We ran PET-OMat-S (machine-learned potential) on the (11-20) ordered Ga0.5Al0.5N surface in P3m1, no. 156 (6.3 Å film) and found that its surface energy is 1.92 J/m2.
We ran PET-MAD-S 1.6 (machine-learned potential) on the (010) TaHfSi surface in Pnma, no. 62 (7.2 Å film) and found that its surface energy is 2.79 J/m2.
When the (10-10) Al2Ru3Nb surface in P-3m1, no. 164 (7.5 Å film) is calculated with PET-MAD-S 1.6 (machine-learned potential), the surface energy is 2.93 J/m2.
We ran GGA-PBEsol on the (110) Al4RuOs surface in C2/m, no. 12 (8.8 Å film) and found that its surface energy is 2.55 J/m2.
When the (100) surface of Si2C in Imm2 (6.5 Å film) is calculated with GGA-PBE, the surface energy is 1.56 J/m2.
When the (110) chromium disilicide surface in I4/mmm, no. 139 (6.5 Å film) is calculated with GGA-PBE (remark: doubtful: it includes the strain energy of another functional's geometry), the surface energy is 1.98 J/m2.
We ran GGA-PBE on the (010) ordered TaAs0.5P0.5 surface in Imm2, no. 44 (6.8 Å film) and found that its surface energy is 2.42 J/m2.
We ran GGA-PBEsol on the (110) MnMgN2 surface in I-42d, no. 122 (6.4 Å film) (remark: doubtful) and found that its surface energy is 1.43 J/m2.
When the (101) bismuth oxyselenide surface in I4/mmm, no. 139 (11.1 Å film) is calculated with LDA (remark: doubtful: it includes the strain energy of another functional's geometry), the surface energy is 0.63 J/m2.
When the (100) surface of PdNiGe in Pmn21 (7.8 Å film) is calculated with MACE-MPA-0 (machine-learned potential), the surface energy is 1.23 J/m2.
We ran GGA-PBE on the (110) surface of In2Si2O7 in C2/m (5.2 Å film) (remark: doubtful: it includes the strain energy of another functional's geometry) and found that its surface energy is 0.76 J/m2.
We ran GGA-PBEsol on the (110) InSc3YN5 surface in I4mm, no. 107 (4.6 Å film) and found that its surface energy is 1.07 J/m2.
When the (001) surface of rutile WO2 in P42/mnm (5.4 Å film) is calculated with PET-OMAD-S (machine-learned potential), the surface energy is 1.53 J/m2.
We ran PET-MAD-S 1.6+D3(BJ) (machine-learned potential) on the (11-20) CuPt-ordered In0.5Ga0.5Sb surface (6.7 Å film) and found that its surface energy is 0.62 J/m2.
We ran optB86b-vdW on the (101) cadmium indium selenide surface in I-42m, no. 121 (10.6 Å film) (remark: doubtful: it includes the strain energy of another functional's geometry) and found that its surface energy is 0.57 J/m2.
We ran SevenNet-l3i5 (machine-learned potential) on the (100) Cu2LiP2 surface in I4/mmm, no. 139 (5.8 Å film) and found that its surface energy is 0.62 J/m2.